DFT results

corundum (Al2O3), Cl_O–Cl_O, charge state 0
functional: r²SCAN
remark: such values missed their lab check
initial-state O 1s BE shift vs. pristine bulk (one atom, 4.1 Å from defect center): -0.80 eV
initial-state O 1s BE shift vs. pristine bulk (one atom, 5.0 Å from defect center): 0.37 eV

rutile GeO2, W_Ge, charge state +2
functional: r²SCAN
remark: such values missed their lab check
initial-state ΔE_B(O 1s) w.r.t. perfect crystal (avg. of 2 atoms at r = 1.9 Å from defect center, lower-valued of 2 site types at this r): 1.38 eV
average initial-state O 1s core-level shift (CLS, binding-energy scale) from pristine bulk for 4 atoms in the shell 1.9 Å from the defect center, higher in value of the shell's 2 environments: 1.49 eV
initial-state Ge 2p core-level shift (CLS) in binding energy vs. pristine bulk, mean over 2 atoms 3.0 Å from the defect centre: 0.92 eV
initial-state O 1s core-level shift (CLS) in binding energy vs. pristine bulk, mean over 4 atoms 3.3 Å from the defect centre: 0.58 eV
initial-state O 1s core-level shift (CLS) in binding energy vs. pristine bulk, mean over 3 atoms 3.4 Å from the defect centre: 0.69 eV

baddeleyite-type HfO2, F_O, defect charge +1, O site with CN = 3, host d(O–Hf) = 2.04–2.14 Å
functional: r²SCAN
remark: such values missed their lab check
initial-state O 1s BE shift vs. pristine bulk (one atom, 3.3 Å from defect center): 0.22 eV
initial-state O 1s BE shift vs. pristine bulk (one atom, 3.6 Å from defect center): 0.26 eV
initial-state O 1s core-level binding-energy shift relative to the perfect crystal (single atom 4.0 Å from the defect center, lower value of the 2 inequivalent sites at that distance): 0.31 eV
O 1s BE(defective) − BE(pristine), initial state only, single atom, higher-valued of 2 kinds of site at 4.0 Å from the defect centre: 0.37 eV
initial-state O 1s core-level binding-energy shift relative to the perfect crystal (single atom 4.2 Å from the defect center, lower value of the 2 inequivalent sites at that distance): 0.34 eV
O 1s BE(defective) − BE(pristine), initial state only, single atom, higher-valued of 2 kinds of site at 4.2 Å from the defect centre: 0.42 eV

bixbyite In2O3 (No. 206), Va_O, charge state 0
functional: r²SCAN
remark: such values missed their lab check; this charge is never the stable one in HSE06
initial-state O 1s core-level shift (CLS) in binding energy vs. pristine bulk, mean over 3 atoms 2.7 Å from the defect centre: 0.36 eV
initial-state O 1s BE shift vs. pristine bulk (one atom, 2.8 Å from defect center): 0.31 eV
initial-state O 1s BE shift vs. pristine bulk (one atom, 2.9 Å from defect center): 0.17 eV
initial-state ΔE_B(O 1s) w.r.t. perfect crystal (avg. of 2 atoms at r = 3.3 Å from defect center, lower-valued of 2 site types at this r): 0.08 eV
average initial-state O 1s core-level shift (CLS, binding-energy scale) from pristine bulk for 2 atoms in the shell 3.3 Å from the defect center, higher in value of the shell's 2 environments: 0.11 eV
initial-state O 1s core-level binding-energy shift relative to the perfect crystal (single atom 3.6 Å from the defect center, lower value of the 2 inequivalent sites at that distance): 0.01 eV

zincite (ZnO), Li_Zn–Mg_Zn, charge state -1
functional: r²SCAN
remark: such values missed their lab check
initial-state O 1s BE shift vs. pristine bulk (one atom, 1.2 Å from defect center): -1.44 eV
initial-state O 1s BE shift vs. pristine bulk (one atom, 2.1 Å from defect center): -1.06 eV
initial-state O 1s core-level shift (CLS) in binding energy vs. pristine bulk, mean over 2 atoms 2.6 Å from the defect centre: -0.66 eV
initial-state O 1s core-level shift (CLS) in binding energy vs. pristine bulk, mean over 2 atoms 3.1 Å from the defect centre: -1.07 eV
initial-state O 1s BE shift vs. pristine bulk (one atom, 3.4 Å from defect center): -0.59 eV

HfZrO4 (Pc), S on O's site, polar orthorhombic phase, Hf and Zr in alternate (001) planes, charge +2, on the O site with 2 Hf at 2.04 to 2.13 Å and 1 Zr at 2.17 Å
functional: r²SCAN
remark: such values missed their lab check
O 1s BE(defective) − BE(pristine), initial state only, single atom, higher-valued of 2 kinds of site at 3.1 Å from the defect centre: 0.27 eV
initial-state O 1s core-level binding-energy shift relative to the perfect crystal (single atom 3.3 Å from the defect center, lower value of the 2 inequivalent sites at that distance): 0.41 eV
O 1s BE(defective) − BE(pristine), initial state only, single atom, higher-valued of 2 kinds of site at 3.3 Å from the defect centre: 0.51 eV
initial-state O 1s BE shift vs. pristine bulk (one atom, 4.0 Å from defect center): 0.44 eV
initial-state O 1s BE shift vs. pristine bulk (one atom, 4.1 Å from defect center): 0.46 eV
initial-state O 1s BE shift vs. pristine bulk (one atom, 4.3 Å from defect center): 0.52 eV

alpha-quartz SiO2, Hf_Si–P_Si, charge state +1
functional: r²SCAN
remark: such values missed their lab check
initial-state O 1s BE shift vs. pristine bulk (one atom, 3.0 Å from defect center): 1.17 eV
initial-state O 1s BE shift vs. pristine bulk (one atom, 3.1 Å from defect center): 0.51 eV
initial-state Si 2p BE shift vs. pristine bulk (one atom, 3.4 Å from defect center): 1.38 eV
initial-state Si 2p BE shift vs. pristine bulk (one atom, 3.6 Å from defect center): 0.51 eV
initial-state Si 2p BE shift vs. pristine bulk (one atom, 3.8 Å from defect center): 1.26 eV
initial-state Si 2p BE shift vs. pristine bulk (one atom, 4.1 Å from defect center): 0.44 eV

monoclinic ZrO2 (No. 14), Sr_Zr, charge state -2
functional: r²SCAN
remark: such values missed their lab check
initial-state O 1s core-level binding energy shift relative to pristine bulk for an atom 2.3 Å from the defect center (3rd highest value among 3 inequivalent site types at that distance): -0.93 eV
initial-state ΔE_B(O 1s) w.r.t. perfect crystal (one atom at r = 2.3 Å from defect center, 2nd highest value of 3 site types at this r): -0.81 eV
initial-state O 1s core-level binding-energy shift relative to the perfect crystal (single atom 2.3 Å from the defect center, highest value among 3 inequivalent sites at that distance): -0.69 eV
initial-state ΔE_B(O 1s) w.r.t. perfect crystal (avg. of 2 atoms at r = 2.4 Å from defect center, lower-valued of 2 site types at this r): -0.76 eV
O 1s BE(defective) − BE(pristine), initial state only, single atom, higher-valued of 2 kinds of site at 2.4 Å from the defect centre: -0.57 eV
initial-state O 1s BE shift vs. pristine bulk (one atom, 2.5 Å from defect center): -0.74 eV